Calculated properties

Within PET-OMAD-S (machine-learned potential), Y2IrGe (P21/m, #11) (remark: without LO-TO splitting) is found to have a highest Γ-point phonon frequency of 202 cm-1.

Zr6CN2 (P-31m, #162) was studied in MACE-MPA-0 (machine-learned potential) (remark: without LO-TO splitting), where its highest Γ-point phonon frequency equals 492 cm-1.

Within MACE-MPA-0 (machine-learned potential), LaRhNiAl2 (P4/nmm, #129) (remark: without LO-TO splitting) is found to have a highest Γ-point phonon frequency of 301 cm-1.

Within PET-MAD-S 1.6 (machine-learned potential), TaMo2N3 (P-31m) (remark: without LO-TO splitting) is found to have a highest Γ-point phonon frequency of 530 cm-1.

Within GGA-PBEsol, Zr6Ru5Pd (Immm, #71) (remark: without LO-TO splitting) is found to have a highest Γ-point phonon frequency of 244 cm-1.

Within PET-OMat-S (machine-learned potential), TiCoGe (Pnma, #62) (remark: without LO-TO splitting) is found to have a highest Γ-point phonon frequency of 309 cm-1.

Within GGA-PBEsol, IrPtSi (F-43m, #216) (remark: without LO-TO splitting) is found to have a highest Γ-point phonon frequency of 369 cm-1.

Within GGA-PBEsol, MoNi2Si3 (R3m) (remark: without LO-TO splitting) is found to have a highest Γ-point phonon frequency of 388 cm-1.